Simulation summary

Co2Sb2O5 (#15) by r²SCAN+U+rVV10 => ΔHf -1.30 eV per atom